Calculated properties

formula & space group & system & theory & remark & result \\
\hline
amorphous In-Ga-Zn oxide (In:Ga:Zn = 1:2:1) & - & O atom (neighbours Ga at 1.82 Å (which has 4 O), Ga at 1.88 Å (4 O), Zn at 2.03 Å (5 O); 3.13 Å from the defect) at an O vacancy (charge 0; the missing O was bonded to 2 Ga and 1 Zn; nearest metals Ga at 1.6 Å, Ga at 1.9 Å, Zn at 2.6 Å, Ga at 3.0 Å and Ga at 3.1 Å), 1 eV broadening, energy scale calibrated to ZnO's measured peak & r²SCAN with half a core hole & such values missed their lab check; a learned potential made the glass & onset of the O K-edge absorption (where the cross-section reaches 0.25 Mb) 532.26 eV; centroid of the O K-edge absorption (over 528 to 548 eV) 539.06 eV; peak energy of the O K-edge absorption (1st of 2 peaks) 535.4 eV; peak energy of the O K-edge absorption (2nd of 2 peaks) 538.4 eV \\
amorphous Si₃N₄ with 4.3 NH₂/nm² and 4.3 NH/nm² & - & band of the symmetric Si-C stretch of CH3 bonded to Si (one mode per cell) at the reacting site after the step N-H* + SiMe3(NMe2) → N-SiMe3* + HNMe2, cell area 1.2 nm² & GGA-PBEsol & not checked against measurements; one small patch, and a learned potential made the glass; the product may have lower forms; less sure, as it couples to atoms that were held & infrared intensity (per cell, field normal to the surface) 0.1 km/mol \\
α-Al₂O₃ & - & F on the O site adjacent to Hf on the Al site, charge 0, atom: F with 2 Al at 1.82 to 1.86 Å, 1 Hf at 2.17 Å and 1 O at 2.31 Å, part of the defect & HSE06 ΔSCF on r²SCAN geometries & such values missed their lab check, which had only other elements & core-level F 1s binding-energy shift (relative to F on O's site at charge +1) -1.27 eV \\
a-InGaO (In:Ga = 1:1) & - & Ga atom (bonded to 5 O at 1.84 to 2.04 Å), quenched, defect-free, sample ID 7 & r²SCAN with semicore states & such values missed their lab check; a learned potential made the glass & quadrupole coupling C_Q of ⁷¹Ga 7.7 MHz \\
tantalum nitride TaN & P-62m & Mg on the Ta site, most stable of the symmetry-inequivalent sites & r²SCAN & not checked against measurements; may not be converged with the cell's size & solution energy (against bulk Mg and bulk Ta) 0.47 eV \\
gaseous SiCl3(OAc) & - & name: (acetato)trichlorosilane & binary-encounter-Bethe (BEB) theory on Hartree-Fock orbitals with an ωB97M-V threshold & not checked against measurements & total electron-impact ionization cross section at 12 eV 0.0851 Å² \\
substitutional Nb impurity at a lattice site 3.0 Å beneath the (100) surface of Mo & - & - & rev-vdW-DF2 & this method missed its lab check on pure metals & substitution energy (Nb taken from solid Nb, Mo returned to solid Mo) -0.38 eV; segregation energy (from the like site 4.6 Å deep, negative if this site is favored) -0.17 eV \\
one adsorbed Ni atom on an Au(100) substrate & - & - & RPBE & the same calculation in r2SCAN+rVV10 missed its lab check on barriers & hopping diffusion barrier in the easiest direction 0.940 eV; barrier for exchange with a surface atom 0.121 eV \\